Calculated properties

crystal  space group  case  functional  remark  formation energy relative to that of interstitial O next to a vacancy of Al, vacancy on the 2d Al site [eV]
Pt2Al3  P-3m1  O at a vacancy of Pt near Pt on Al's site, in place of one Al atom on the 2d site  r2SCAN  not checked against measurements  -0.71